Calculated properties

Q: What does GGA-PBEsol give for a Ba substitutional on K (Ba_K) (site 2 of 3) in K3WO3F3 (R3, no. 146) (site fraction 1/12)?
A: The substitution energy is -0.14 eV.

Q: What does vdW-DF2 give for a Cd substitutional on Ti (Cd_Ti) in Ba3Ti2O6 (I4/mmm, no. 139) (site fraction 1/6) (remark: doubtful: it includes the strain energy of another functional's geometry)?
A: The substitution energy is 2.66 eV.

Task: estimate the HSE06 result for Cl substituting for Se in BaAg2SnS3Se (P1) (1 in 4).
Answer: substitution energy 0.54 eV

Q: What does HSE06 give for V substituting for Ti in TiMo2Si2C5 (R3m) (1 in 4)?
A: The substitution energy is 0.16 eV.

Q: What does BEEF-vdW give for a Sn substitutional on In (Sn_In) (site 4 of 4) in In7As5Sb2 (I-4m2, no. 119) (site fraction 1/14)?
A: The substitution energy is 0.63 eV.

Q: What does MACE-MPA-0 (machine-learned potential) give for a Cd substitutional on Au (Cd_Au) in RhNiAuIn (F-43m, no. 216) (site fraction 1/8)?
A: The substitution energy is -0.31 eV.

Task: estimate the HSE06 result for O substituting for N in Nb5C4N (R-3m) (1 in 4) (remark: doubtful).
Answer: substitution energy -1.68 eV

Q: What does r2SCAN+rVV10 give for a Br substitutional on Cl (Br_Cl) in ZrCl2I2 (P2/c, no. 13) (site fraction 1/12) (remark: doubtful: it includes the strain energy of another functional's geometry)?
A: The substitution energy is 0.43 eV.

Q: What does GGA-PBEsol give for a Pd substitutional on Ni (Pd_Ni) in L12 Ni3Fe (Pm-3m, no. 221) (site fraction 1/24)?
A: The substitution energy is 0.27 eV.

Task: estimate the HSE06 result for an Ag substitutional on Ir (Ag_Ir) in IrNiCu2Al4 (Cmm2, no. 35) (site fraction 1/4).
Answer: substitution energy 3.17 eV

Q: What does r²SCAN give for Sb substituting for Ge (8-fold site) in Ca5Ge3 (I4/mcm) (1 in 12)?
A: The substitution energy is -1.52 eV.

Q: What does r²SCAN give for Sn substituting for Sb in GaAl3Sb4 (I-42m) (1 in 20) (remark: doubtful)?
A: The substitution energy is 1.21 eV.

Task: estimate the r2SCAN+D3(BJ) result for a N substitutional on O (N_O) (site 2 of 4) in monoclinic LiBaPO4 (site fraction 1/24).
Answer: substitution energy 5.31 eV

Task: estimate the GGA-PBEsol result for an In substitutional on Zn (In_Zn) in Ca3Zn2As4 (C2/m, no. 12) (site fraction 1/8).
Answer: substitution energy 0.41 eV

Task: estimate the HSE06 result for a Mg substitutional on Ta (Mg_Ta) in TaCr2 (Fd-3m, no. 227) (site fraction 1/8).
Answer: substitution energy 1.33 eV

Q: What does r2SCAN+SOC give for a Si substitutional on Ga (Si_Ga) in Ba2Pt3Ga (Pmm2, no. 25) (site fraction 1/4) (remark: doubtful: it includes the strain energy of another functional's geometry)?
A: The substitution energy is -0.28 eV.

Task: estimate the HSE06 result for a Cd substitutional on Li (Cd_Li) in Li2CaGe (Fm-3m, no. 225) (site fraction 1/32) (remark: doubtful: it includes the strain energy of another functional's geometry).
Answer: substitution energy 1.42 eV

Q: What does SevenNet-0 (machine-learned potential) give for an Au substitutional on Ag (Au_Ag) in AgCuCdGeSe4 (I-4, no. 82) (site fraction 1/4)?
A: The substitution energy is 0.27 eV.

Task: estimate the r²SCAN result for a Si substitutional on Pb (Si_Pb) in tetragonal perovskite PbTiO3 (site fraction 1/8).
Answer: substitution energy 0.72 eV

Q: What does PET-OMAD-S (machine-learned potential) give for Au substituting for Ag (4-fold site) in LaAg2Al2 (Cmme) (1 in 12)?
A: The substitution energy is -0.89 eV.

Task: estimate the GGA-PBEsol result for Pt substituting for Zn in Cu2ZnSnS4 (I-42m) (1 in 4).
Answer: substitution energy 2.02 eV

Task: estimate the HSE06 result for an Ag substitutional on Pd (Ag_Pd) in Sc4RhPd2Ga (R-3m, no. 166) (site fraction 1/8) (remark: doubtful: it includes the strain energy of another functional's geometry).
Answer: substitution energy 1.51 eV

Q: What does LDA give for a Cd substitutional (Cd_Na) in Na (Im-3m, no. 229) (site fraction 1/32) (remark: doubtful: it includes the strain energy of another functional's geometry)?
A: The substitution energy is 0.04 eV.

Q: What does GGA-PBEsol give for a Mn substitutional on Co (Mn_Co) in Co2Al3 (I4/mmm, no. 139) (site fraction 1/10)?
A: The substitution energy is 0.66 eV.